{"formula": "orthorhombic hafnium oxide", "sg": "Pca21", "case": "nearest-neighbor Ti_{Hf}–Vac_{O} pair, most favourable atomic arrangement for each defect charge", "xc": "HSE", "remark": "not checked against measurements", "defect relaxation volume in charge state +2 at EF = E_VBM [Å3]": -4.3, "relaxation volume at charge +2, Fermi level at the bottom of the conduction band [Å3]": -1.5, "change in formation energy per unit tensile biaxial strain in the (001) plane for charge state +2 with the Fermi level at the valence band maximum [meV/%]": 14, "strain derivative of the defect formation energy under uniaxial tension along [100], charge state +2, Fermi level at the VBM [meV/%]": -18}